Computed values

[HSE06 at r2SCAN's lattice] beta-silicon nitride, substitutional C impurity at the N site adjacent to a substitutional B impurity at the Si site, charge +2, C1 symmetry, local vibrational mode: the 2nd highest of 3: harmonic wavenumber = 1211 cm-1
[HSE06 at r2SCAN's lattice] Si (silicon), F in an interstitial position adjacent to a substitutional Ge dopant, charge +1, C1 but nearly Cs symmetry, local vibrational mode: the only one, an asymmetric Si-F-Si stretch: harmonic wavenumber (64-site cell, one k-point) = 621 cm-1
[rev-vdW-DF2] hydroxylated monoclinic HfO2(-111), with 2.3 terminal OH and 2.3 bridging OH per nm², band of the bend of OH bonded to two Hf (mixed with the Hf-O stretch of OH bonded to two Hf; the 5th highest in wavenumber of 5 such; one mode per cell) at the reacting site after the step O-HfCl3* + H2O → O-HfCl2(OH)* + HCl (earlier: HfCl4 binds at O-H and loses Cl as HCl), 1.3 nm² cell (remark: such values missed their lab check in r2SCAN+rVV10; the product may have lower forms): harmonic wavenumber = 473 cm-1
[DFT-r2SCAN] Ge (germanium), H in an interstitial position, at the measured lattice, charge +1, D3d symmetry, local vibrational mode: the 2nd highest of 2, a bend or wag of H across its bonds to Ge and Ge, 2-fold degenerate (remark: less sure, as it changed much in a smaller cell): harmonic wavenumber = 341 cm-1
[HSE06 at r2SCAN's lattice] MgO (magnesium oxide), substitutional B impurity at the Mg site adjacent to a substitutional B impurity at the Mg site, charge 0, C2 symmetry, local vibrational mode: the 2nd highest of 6, shared by the defect's B and B (remark: its lab check passed, but had no case like this; the structure may be metastable in r2SCAN): harmonic wavenumber = 910 cm-1
[r2SCAN+rVV10] AlN(10-10), with one NH2 on each top Al and one H on each top N, band of the symmetric C-H stretch of CH3 bonded to N (one mode per cell) at the reacting site after the step N-H* + Hf(NEtMe)4 → N-Hf(NEtMe)3* + HNEtMe, 0.9 nm² cell (remark: noisy force constants; the product may have lower forms): harmonic wavenumber = 2904 cm-1, anharmonic wavenumber (Morse estimate) = 2773 cm-1, harmonic wavenumber with D in place of H = 2091 cm-1
[rev-vdW-DF2] α-cristobalite SiO2(101) with 4.9 single silanols per nm², band of the bend of CH bonded to two C and Hf (the 6th highest in wavenumber of 6 such; 3 modes per cell) at the reacting site after the step O-Hf(C5H5)(NMe2)2* → O-HfH(C5H5)(NMe2)* + MeN=CH2 (earlier: HfCp(NMe2)3 binds at O-H and loses NMe2 as HNMe2), 1.6 nm² cell (remark: such values missed their lab check in r2SCAN+rVV10; the product may have lower forms): harmonic wavenumber (intensity-weighted mean) = 799 cm-1
[RPBE at r2SCAN's lattice] 4H-silicon carbide (P63mc), C antisite on the Si site adjacent to a substitutional As impurity at the Si site, 4H polytype, charge +1, C1 symmetry, local vibrational mode: the 3rd highest of 6 found about its light atoms, mostly of atoms other than the defect's C, in a phonon gap (remark: its lab check passed, but had no case like this; the defect has a further local mode, which wasn't calculated): harmonic wavenumber = 700 cm-1
[ωB97X-D3(BJ)] gaseous ZnCl2⁺, doublet, cation of: zinc dichloride: harmonic wavenumber (mode 1 of 4 in ascending order) = 67 cm-1, harmonic wavenumber (mode 2 of 4 in ascending order) = 75 cm-1, harmonic wavenumber (mode 3 of 4 in ascending order) = 230 cm-1, harmonic wavenumber (mode 4 of 4 in ascending order) = 498 cm-1
[rev-vdW-DF2] hydroxylated α-Al2O3(0001), with 15.3 bridging OH per nm², band of the bend of OH bonded to two Al and Hf (the higher in wavenumber of 2 such; 2 modes per cell) at the reacting site after the step O-H* + HfCl4 → O-HfCl3* + HCl, 1.4 nm² cell (remark: such values missed their lab check in r2SCAN+rVV10; the product may have lower forms): harmonic wavenumber (intensity-weighted mean) = 1098 cm-1
[DFT-r2SCAN] InGaZnO4 (IGZO) (P2/m), interstitial O adjacent to a substitutional Al impurity at the Ga site, Ga and Zn ordered in rows, charge +2, C1 symmetry, local vibrational mode: the 2nd highest of 5 (remark: its lab check passed, but had no case like this): harmonic wavenumber = 784 cm-1
[ωB97X-D3(BJ)] gaseous ReS2⁻, triplet, anion of: rhenium disulfide: harmonic wavenumber (mode 1 of 3 in ascending order) = 79 cm-1, harmonic wavenumber (mode 2 of 3 in ascending order) = 525 cm-1, harmonic wavenumber (mode 3 of 3 in ascending order) = 534 cm-1
[DFT-PBEsol] GaN(0001) with 0.75 ML NH2 and 0.25 ML NH3 on the top-layer Ga atoms, band of the rock of NH2 bonded to Ga (mixed with the wag of NH2 bonded to Ga; the 3rd highest in wavenumber of 3 such; 2 modes per cell), 1.0 nm² cell (remark: the slab has an unscreened polarization field): harmonic wavenumber (intensity-weighted mean) = 772 cm-1
[PBEsol at r2SCAN's lattice] HfSiO4 (hafnium silicate) (I41/amd), substitutional N impurity at the O site, charge -1, Cs symmetry, local vibrational mode: the 2nd highest of 2, in a phonon gap (remark: its lab check passed, but had no case like this; may lie within the host's longitudinal optical band): harmonic wavenumber = 682 cm-1
[rev-vdW-DF2] Ru(0001), with a full layer of H in fcc hollows, band of the in-plane vibration of H bonded to three Ru (the lower in wavenumber of 2 such; 26 modes per cell), 1.0 nm² cell (remark: such values missed their lab check in r2SCAN+rVV10): harmonic wavenumber (intensity-weighted mean) = 852 cm-1
[ωB97X-D3(BJ)] gaseous TiOCl⁺, singlet, cation of: chlorooxotitanium: harmonic wavenumber (mode 1 of 3 in ascending order) = 238 cm-1, harmonic wavenumber (mode 2 of 3 in ascending order) = 544 cm-1, harmonic wavenumber (mode 3 of 3 in ascending order) = 1200 cm-1
[DFT-PBEsol] pristine Cu(111), band of the antisymmetric C-H stretch of CH3 bonded to C (the higher in wavenumber of 2 such; one mode per cell) at the reacting site after the step EtSH → SEt* + H* (EtSH dissociates at a bond to H), 0.9 nm² cell (remark: such values missed their lab check in r2SCAN+rVV10; the product may have lower forms): harmonic wavenumber = 3034 cm-1
[RPBE] h-boron nitride, H in an interstitial position adjacent to a B-site vacancy, at the measured lattice, charge -1, C2v symmetry, local vibrational mode: the only one, mainly a stretch of N-H: harmonic wavenumber = 3189 cm-1
[ωB97X-D3(BJ)] gaseous PO2I⁺, doublet, cation of: iododioxophosphorus: harmonic wavenumber (mode 1 of 6 in ascending order) = 104 cm-1, harmonic wavenumber (mode 2 of 6 in ascending order) = 230 cm-1, harmonic wavenumber (mode 3 of 6 in ascending order) = 333 cm-1, harmonic wavenumber (mode 4 of 6 in ascending order) = 443 cm-1, harmonic wavenumber (mode 5 of 6 in ascending order) = 1175 cm-1, harmonic wavenumber (mode 6 of 6 in ascending order) = 1560 cm-1
[RPBE at r2SCAN's lattice] bixbyite indium oxide, O-site vacancy adjacent to a substitutional C impurity at the O site, charge 0, C1 symmetry, local vibrational mode: the only one found about its light atoms (remark: its lab check passed, but had no case like this; the defect has a further local mode, which wasn't calculated): harmonic wavenumber = 744 cm-1
[ωB97X-D3(BJ)] gaseous NiHCl, name: chlorohydridonickel: harmonic wavenumber (mode 1 of 3 in ascending order) = 305 cm-1, harmonic wavenumber (mode 2 of 3 in ascending order) = 423 cm-1, harmonic wavenumber (mode 3 of 3 in ascending order) = 1935 cm-1
[ωB97X-D3(BJ)] gaseous CCl2Br, name: bromodichloromethyl radical: harmonic wavenumber (mode 1 of 6 in ascending order) = 227 cm-1, harmonic wavenumber (mode 2 of 6 in ascending order) = 239 cm-1, harmonic wavenumber (mode 3 of 6 in ascending order) = 276 cm-1, harmonic wavenumber (mode 4 of 6 in ascending order) = 447 cm-1, harmonic wavenumber (mode 5 of 6 in ascending order) = 895 cm-1, harmonic wavenumber (mode 6 of 6 in ascending order) = 948 cm-1
[RPBE at r2SCAN's lattice] InP (indium phosphide), P antisite on the In site, charge +2, Td symmetry, local vibrational mode: the 2nd highest of 2 found about its light atoms, mostly of atoms other than the defect's P, 3-fold degenerate, in a phonon gap (remark: its lab check passed, but had no case like this; further local modes may be missing): harmonic wavenumber (64-site cell, one k-point) = 258 cm-1
[ωB97X-D3(BJ)] gaseous CH2I, name: iodomethyl radical: harmonic wavenumber (mode 1 of 6 in ascending order) = 251 cm-1, harmonic wavenumber (mode 2 of 6 in ascending order) = 655 cm-1, harmonic wavenumber (mode 3 of 6 in ascending order) = 864 cm-1, harmonic wavenumber (mode 4 of 6 in ascending order) = 1381 cm-1, harmonic wavenumber (mode 5 of 6 in ascending order) = 3199 cm-1, harmonic wavenumber (mode 6 of 6 in ascending order) = 3344 cm-1